According to r2SCAN+rVV10, CsPa2S5 (Immm) has a Pa magnetic moment of 0.46 μ_B.